Computed values

Compound  Space group  Functional  Exfoliation energy without dispersion correction [meV/Å²]
silicon monoselenide (SiSe)  Pnma, orthorhombic  r2SCAN+D4  14.29